{"formula": "Hf₃Pd₅", "sg": "P4/mmm, no. 123", "case": "substitutional Ni impurity at the Pd site (Ni_Pd) (site 2 of 3), 1-in-20 replacement", "xc": "r²SCAN+rVV10", "remark": "doubtful: it includes the strain energy of another functional's geometry", "ΔE_sub [eV]": 0.7}
{"formula": "fergusonite yttrium orthotantalate", "sg": "C2/c, no. 15", "case": "substitutional Te impurity at the Ta site (Te_Ta), 1-in-4 replacement", "xc": "r²SCAN", "remark": "doubtful", "ΔE_sub [eV]": 8.3}